aqueous Ge(OH)3-F + H3PO4 reaction (Ge-F cleavage), with 3 extra explicit water molecules and 1 M etchant, via an associative route
functional: ωB97M-V/C-PCM//B3LYP-D4
remark: this method missed its lab check; the change with temperature is unreliable
log10 of the Eyring rate per bond in s⁻¹ (80 °C, 1 mol/L of etchant): 6.1
log10 of the Eyring rate per bond in s⁻¹ (160 °C, 1 mol/L of etchant): 5.3

wet-etch step in which HF in water breaks the SiH2-Si bond on a Si(100)-like edge of the H-capped Si10 cage, 3 more waters included explicitly, 1 mol dm⁻³ etchant, proceeds directly with no adduct
functional: ωB97M-V/C-PCM//B3LYP-D4
remark: this method missed its lab check; the change with temperature is unreliable
log10 of the Eyring rate per bond in s⁻¹ (80 °C, 1 mol/L of etchant): -6.1

Si-Ge bond oxidation in an aqueous medium with HO2⁻ as the oxidant (SiGe represented by a Si(OH)3-GeH3 cluster), 1 M etchant, +3 explicit H2O, multi-step oxidation
functional: LC-ωPBE-D3(BJ)/SMD//B3LYP-D4
remark: this method missed its lab check; the change with temperature is unreliable; ωB97M-V's barriers for Ge and SiGe are far above those from measured etch rates
log10 of the Eyring rate per bond in s⁻¹ (80 °C, 1 mol/L of etchant): 3.2

aqueous-phase hydrolysis of the Si-Ge linkage by water in the SiH2(OH)-Ge(SiH3)3 cluster representing SiGe, 3 additional explicit water molecules, pure water, associative mechanism
functional: PBE0-D3(BJ)/SMD//B3LYP-D4
remark: this method missed its lab check; the change with temperature is unreliable; ωB97M-V's barriers for Ge and SiGe are far above those from measured etch rates
log10 of the Eyring rate per bond in s⁻¹ (80 °C, in pure water): 3.5
log10 of the Eyring rate per bond in s⁻¹ (160 °C, in pure water): 3.9